- non-crystalline In–Ga–Zn oxide with [In]:[Ga]:[Zn] = 2:1:1, In atom (bonded to 5 O; 2.21 Å from the defect) at an O vacancy (charge +2; the missing O was bonded to 2 In and 1 Zn; nearest metals In at 2.2 Å, Zn at 2.4 Å, In at 2.4 Å, In at 3.1 Å and Zn at 3.2 Å): HSE06 on r2SCAN geometries (remark: such values missed their lab check, which had only other elements; a learned potential made the glass) ¹¹⁵In NMR quadrupolar coupling parameter C_Q -330 MHz
- non-crystalline In–Ga–Zn oxide with [In]:[Ga]:[Zn] = 3:1:2, In atom (bonded to 6 O; 3.39 Å from the defect) at interstitial H (charge -1; as H on metal; nearest metals In at 1.8 Å, In at 2.0 Å, In at 2.8 Å, In at 3.0 Å and In at 3.4 Å): LAK on r2SCAN geometries (remark: such values missed their lab check, which had only other elements; a learned potential made the glass; usually not the lowest form at this charge; includes a lasting rearrangement of the glass) ¹¹⁵In NMR quadrupolar coupling parameter C_Q 206 MHz
- amorphous-phase InGaZnO$_4$, In atom (with a share of the trapped electrons; neighbours O at 2.08, 2.10 and 2.36 Å; nearest metal Zn at 2.93 Å; 3.27 Å from the defect) at an O vacancy holding one H (charge -1; as H on metal; the missing O was bonded to 2 In, 1 Ga and 1 Zn; nearest metals Zn at 1.6 Å, Ga at 2.2 Å, In at 2.4 Å, Ga at 3.1 Å and In at 3.3 Å): r2SCAN (remark: such values missed their lab check, which had only other elements; a learned potential made the glass; metals trap two of the electrons, and in HSE06 such forms are almost never as stable as charge +1) ¹¹⁵In NMR quadrupolar coupling parameter C_Q 464 MHz, electric field gradient asymmetry parameter 0.52
- non-crystalline In–Ga–Zn oxide with [In]:[Ga]:[Zn] = 4:2:3, In atom (with a share of the trapped electrons; neighbours O at 2.13, 2.13, 2.22 and 2.31 Å; nearest metal Ga at 2.57 Å; 3.84 Å from the defect) at interstitial H (charge -1; as a hydroxyl; nearest metals Zn at 2.4 Å, Zn at 2.6 Å, Ga at 2.7 Å, In at 2.8 Å and In at 2.8 Å): LAK on r2SCAN geometries (remark: such values missed their lab check, which had only other elements; a learned potential made the glass; metals trap two of the electrons, and in HSE06 such forms are almost never as stable as charge +1) ¹¹⁵In NMR quadrupolar coupling parameter C_Q -400 MHz, electric field gradient asymmetry parameter 0.85
- amorphous In-Ga-O with In:Ga = 3:1, In atom (bonded to 4 O at 1.97 to 2.10 Å), defect-free, quenched sample 4: r2SCAN (remark: such values missed their lab check, which had only other elements; a learned potential made the glass) ¹¹⁵In NMR quadrupolar coupling parameter C_Q -302 MHz, electric field gradient asymmetry parameter 0.71
- non-crystalline In–Ga–Zn oxide with [In]:[Ga]:[Zn] = 2:2:1, In atom (bonded to 6 O; to 5 O without the defect; 2.70 Å from the defect) at interstitial H (charge +1; as a hydroxyl; nearest metals Ga at 2.4 Å, Zn at 2.6 Å, In at 2.7 Å, Ga at 2.8 Å and In at 2.9 Å): HSE06 on r2SCAN geometries (remark: such values missed their lab check, which had only other elements; a learned potential made the glass) ¹¹⁵In NMR quadrupolar coupling parameter C_Q -383 MHz
- non-crystalline In–Ga–Zn oxide with [In]:[Ga]:[Zn] = 10:1:1, In atom (bonded to 5 O; to 6 O without the defect; 2.31 Å from the defect) at an O vacancy (charge +2; the missing O was bonded to 2 In, 1 Ga and 1 Zn; nearest metals Zn at 1.9 Å, In at 2.3 Å, In at 2.5 Å, Ga at 2.5 Å and Ga at 3.6 Å): HSE06 on r2SCAN geometries (remark: such values missed their lab check, which had only other elements; a learned potential made the glass) ¹¹⁵In NMR quadrupolar coupling parameter C_Q 338 MHz
- amorphous In-Ga-Zn oxide (In:Ga:Zn = 2:3:1), In atom (bonded to 5 O at 2.13 to 2.18 Å), defect-free, quenched sample 1: r2SCAN with semicore states (remark: such values missed their lab check, which had only other elements; a learned potential made the glass) ¹¹⁵In NMR quadrupolar coupling parameter C_Q -158 MHz
- amorphous In-Ga-Zn oxide (In:Ga:Zn = 1:3:2), In atom (bonded to 5 O; 3.31 Å from the defect) at interstitial H (charge -1; as a hydroxyl; nearest metals Zn at 2.6 Å, Ga at 2.6 Å, Ga at 2.7 Å, In at 3.3 Å and In at 3.3 Å): HSE06 on r2SCAN geometries (remark: such values missed their lab check, which had only other elements; a learned potential made the glass; metals trap two of the electrons, and in HSE06 such forms are almost never as stable as charge +1) ¹¹⁵In NMR quadrupolar coupling parameter C_Q 302 MHz
- non-crystalline In–Ga–Zn oxide with [In]:[Ga]:[Zn] = 5:1:6, In atom (bonded to 5 O at 2.08 to 2.22 Å), defect-free, quenched sample 1: r2SCAN with semicore states (remark: such values missed their lab check, which had only other elements; a learned potential made the glass) ¹¹⁵In NMR quadrupolar coupling parameter C_Q 238 MHz
- amorphous In2O3, In atom (bonded to 5 O; 3.79 Å from the defect) at interstitial H (charge -1; as a hydroxyl; nearest metals In at 2.6 Å, In at 2.7 Å, In at 3.0 Å, In at 3.1 Å and In at 3.2 Å): r2SCAN (remark: such values missed their lab check, which had only other elements; a learned potential made the glass; it may ionize in a larger cell; metals trap two of the electrons, and in HSE06 such forms are almost never as stable as charge +1; includes a lasting rearrangement of the glass) ¹¹⁵In NMR quadrupolar coupling parameter C_Q 202 MHz, electric field gradient asymmetry parameter 0.87
- non-crystalline In–Ga–Zn oxide with [In]:[Ga]:[Zn] = 4:1:1, In atom (bonded to 6 O at 2.13 to 2.26 Å), defect-free, quenched sample 1: LAK on r2SCAN geometries (remark: such values missed their lab check, which had only other elements; a learned potential made the glass) ¹¹⁵In NMR quadrupolar coupling parameter C_Q -163 MHz
- amorphous In-Zn-O with In:Zn = 1:3, In atom (with a share of the trapped electrons; neighbours O at 2.11, 2.12, 2.16, 2.36 and 2.44 Å; nearest metal In at 2.79 Å; 4.25 Å from the defect) at interstitial H (charge -1; as a hydroxyl; nearest metals Zn at 2.4 Å, Zn at 2.5 Å, Zn at 2.6 Å, Zn at 2.6 Å and Zn at 2.7 Å): LAK on r2SCAN geometries (remark: such values missed their lab check, which had only other elements; a learned potential made the glass; it may ionize in a larger cell; metals trap two of the electrons, and in HSE06 such forms are almost never as stable as charge +1) ¹¹⁵In NMR quadrupolar coupling parameter C_Q -165 MHz, electric field gradient asymmetry parameter 0.11
- amorphous In-Ga-O with In:Ga = 1:1, In atom (bonded to 4 O and 1 H; to 5 O without the defect; 1.94 Å from the defect) at an O vacancy holding one H (charge +1; as H on metal; the missing O was bonded to 2 In and 1 Ga; nearest metals Ga at 1.7 Å, In at 2.1 Å, In at 2.8 Å, Ga at 3.1 Å and Ga at 3.2 Å): r2SCAN (remark: such values missed their lab check, which had only other elements; a learned potential made the glass) ¹¹⁵In NMR quadrupolar coupling parameter C_Q 176 MHz, electric field gradient asymmetry parameter 0.35
- non-crystalline In–Ga–Zn oxide with [In]:[Ga]:[Zn] = 1:1:4, In atom (bonded to 6 O at 2.15 to 2.32 Å), defect-free, quenched sample 1: LAK on r2SCAN geometries (remark: such values missed their lab check, which had only other elements; a learned potential made the glass) ¹¹⁵In NMR quadrupolar coupling parameter C_Q 142 MHz
- amorphous In-Ga-Zn oxide (In:Ga:Zn = 1:3:6), In atom (bonded to 5 O and 1 H; to 5 O without the defect; 1.91 Å from the defect) at interstitial H (charge -1; as H on metal; nearest metals Zn at 1.7 Å, In at 1.9 Å, Zn at 2.8 Å, Zn at 2.9 Å and Zn at 3.2 Å): LAK on r2SCAN geometries (remark: such values missed their lab check, which had only other elements; a learned potential made the glass; usually not the lowest form at this charge) ¹¹⁵In NMR quadrupolar coupling parameter C_Q 182 MHz